DFT results

Mg3Se2Te(0 1 0) slab in Cc, film thickness 13.0 Å / HSE06 hybrid DFT / IP: 6.62 eV
In2AlAs3(1 1 0) slab in C222_1, film thickness 11.3 Å / DFT (PBEsol) / IP: 4.66 eV
LiSnBr3, isolated sheet / TASK / IP: 6.81 eV
TiO2, (001)-cut slab, approx. thickness 7 Å, Ta instead of the outermost Ti / DFT-LDA / IP: 4.02 eV
CdHgSSe(11-20) slab in P3m1, film thickness 4.2 Å / HSE06 hybrid DFT / IP: 6.22 eV
VSe2H, sheet / TASK / IP: 6.00 eV
SrSeO3(1 0 0) slab in P2_1/m, film thickness 12.6 Å / HSE06 hybrid DFT / IP: 6.01 eV
GaTaO4(1 1 0) slab in C2/m, film thickness 3.6 Å / SCAN / IP: 7.63 eV
In2Al3P4Sb(11-20) slab in R3m, film thickness 4.1 Å / DFT (PBEsol) / IP: 5.59 eV
double perovskite Ca2ScSbO6(0 1 0) slab, film thickness 11.3 Å / HISS+SOC / IP: 7.72 eV
InTe in R-3m, isolated sheet, 3 layers thick / DFT-LDA / IP: 4.88 eV
HgZnSeTe(0 1 0) slab in Pmn2_1, film thickness 8.7 Å / HSE06 hybrid DFT (remark: doubtful: this k-mesh is coarse for a metal) / IP: 5.45 eV
B5N4P(1 0 0) slab in I-4, film thickness 6.0 Å / r²SCAN+D4 / IP: 5.39 eV
RbNaTeBr6(11-20) slab in P312, film thickness 11.0 Å / DFT (PBEsol) / IP: 5.97 eV
Rb2PdCl3I(1 1 0) slab in Amm2, film thickness 8.2 Å / r2SCAN meta-GGA / IP: 5.39 eV
In3Ga2P4Sb in R3m, (11-20) surface, 4.1 Å film / PBEsol+D3 / IP: 5.35 eV